Calculated properties

formula  case  method  remark  dissociation energy at 0 K [eV]
gas-phase dissociation SnH3(NHtBu)⁺ → SnH2(NHtBu) + H⁺  -  ωB97M-V//ωB97X-D3(BJ)  not checked against measurements  8.75
bond cleavage in gaseous IrH2F⁻ yielding IrH2⁻ and a neutral F atom  -  ωB97M-V//ωB97X-D3(BJ)  not checked against measurements; unsure, as CCSD(T) disagrees; a ground state's spin is unsure  5.60
the gas-phase dissociation PMe2(NHtBu)⁺ → PMe(NHtBu) + CH3⁺  -  ωB97M-V//ωB97X-D3(BJ)  not checked against measurements  5.50
gas-phase dissociation SbCl3(OH2)⁻ (in loosely held pieces) → SbCl2(OH2)⁻ (as loosely held pieces) + Cl  -  ωB97M-V//ωB97X-D3(BJ)  not checked against measurements; a ground state's spin is unsure  3.27
gas-phase dissociation NbEtCl4⁺ → NbCl4 + C2H5⁺  -  ωB97M-V//ωB97X-D3(BJ)  not checked against measurements  0.74
gas-phase fragmentation of precursor ion FeCl2(CO)⁺ to product ion FeCl2⁺ and neutral CO  -  ωB97M-V//ωB97X-D3(BJ)  not checked against measurements  1.18
gas-phase dissociation GaMe(hfac)⁺ → GaMe + hfac⁺ (rearranged)  hfac: hexafluoroacetylacetonato  ωB97M-V//ωB97X-D3(BJ)  not checked against measurements  6.54
the gas-phase dissociation ZrCpH2⁻ → ZrCpH⁻ + H  -  ωB97M-V//ωB97X-D3(BJ)  not checked against measurements; a ground state's spin is unsure  3.24
gas-phase dissociation SnH2(OMe)2⁺ → SnH(OMe)2⁺ + H  -  ωB97M-V//ωB97X-D3(BJ)  not checked against measurements  1.31
gas-phase dissociation Zr(NH2)2(NMe2)2⁺ → Zr(NH2)2(NMe2) + NMe2⁺  -  ωB97M-V//ωB97X-D3(BJ)  not checked against measurements; a ground state's spin is unsure; the ion is taken intact, though it has a lower isomer  5.58
bond cleavage in gaseous TaH2Cl⁻ yielding TaHCl⁻ and a neutral H atom  -  ωB97M-V//ωB97X-D3(BJ)  not checked against measurements; a ground state's spin is unsure  2.83
gas-phase dissociation SrMe⁻ → Sr + CH3⁻  -  ωB97M-V//ωB97X-D3(BJ)  not checked against measurements  2.17
reaction Te(OH)⁺(g) → Te⁺(g) + OH(g)  -  ωB97M-V//ωB97X-D3(BJ)  not checked against measurements  2.99
gas-phase dissociation Rh(MeCp)(C2H4)⁻ → Rh(C2H4)⁻ + MeCp  -  ωB97M-V//ωB97X-D3(BJ)  not checked against measurements; spin-contaminated  3.79
gas-phase dissociation CF3COF⁻ → CF3 + FCO⁻ (much stretched)  parent molecule: trifluoroacetyl fluoride  ωB97M-V//ωB97X-D3(BJ)  not checked against measurements  2.03
anion fragmentation (GaF(NH2)⁻ → GaF + NH2⁻, gas phase)  -  ωB97M-V//ωB97X-D3(BJ)  not checked against measurements  2.57
GaClBr2⁺ → Cl⁺ + GaBr2 in the gas phase  -  ωB97M-V//ωB97X-D3(BJ)  not checked against measurements  6.51
gas-phase dissociation GaCl(OiPr)⁻ → GaCl + OiPr⁻  -  ωB97M-V//ωB97X-D3(BJ)  not checked against measurements  2.50
anion fragmentation (AlH2(OH)⁻ → AlH2 + OH⁻, gas phase)  -  ωB97M-V//ωB97X-D3(BJ)  not checked against measurements; the ion is at best metastable  3.83
bond cleavage in gaseous IrOCl4⁻ yielding IrOCl3⁻ and a neutral Cl atom  -  ωB97M-V//ωB97X-D3(BJ)  not checked against measurements; a ground state's spin is unsure  2.22
gas-phase dissociation tBuCOOH⁺ → (CH3)2CC(O)OH + CH3⁺  parent molecule: pivalic acid  ωB97M-V//ωB97X-D3(BJ)  not checked against measurements  3.20
bond cleavage in gaseous CoOCl⁻ yielding CoCl⁻ and a neutral O atom  -  ωB97M-V//ωB97X-D3(BJ)  not checked against measurements; unsure, as CCSD(T) disagrees  5.44
the gas-phase dissociation BOI⁻ → BO + I⁻  -  ωB97M-V//ωB97X-D3(BJ)  not checked against measurements  1.40
the gas-phase dissociation GaMe2Br⁺ → GaMe2⁺ + Br  -  ωB97M-V//ωB97X-D3(BJ)  not checked against measurements  0.62
reaction GaF(OH)2⁺(g) → Ga(OH)2⁺(g) + F(g)  -  ωB97M-V//ωB97X-D3(BJ)  not checked against measurements  1.74
the gas-phase dissociation Co(EtCp)⁻ → Co⁻ + EtCp  -  ωB97M-V//ωB97X-D3(BJ)  not checked against measurements; unsure, as CCSD(T) disagrees  2.60
the gas-phase dissociation CCl2Br⁻ → CCl2⁻ + Br  -  ωB97M-V//ωB97X-D3(BJ)  not checked against measurements  2.69
reaction ZrOCl⁺(g) → ZrCl⁺(g) + O(g)  -  ωB97M-V//ωB97X-D3(BJ)  not checked against measurements  7.17
loss of PF3⁺ from gaseous Ni(CO)3(PF3)⁺ to leave neutral Ni(CO)3  -  ωB97M-V//ωB97X-D3(BJ)  not checked against measurements; the double hybrid and the other functionals disagree  4.55
gas-phase dissociation SiH3(hfac)⁻ → SiH3⁻ + hfac  hfac: hexafluoroacetylacetonato  ωB97M-V//ωB97X-D3(BJ)  not checked against measurements  4.77
gas-phase dissociation AsH(CF3)⁺ (rearranged) → As(CF3)⁺ (rearranged) + H  -  ωB97M-V//ωB97X-D3(BJ)  not checked against measurements  2.73
gas-phase dissociation SiCl3(OPh)⁺ → SiCl3 + OPh⁺  -  ωB97M-V//ωB97X-D3(BJ)  not checked against measurements  4.29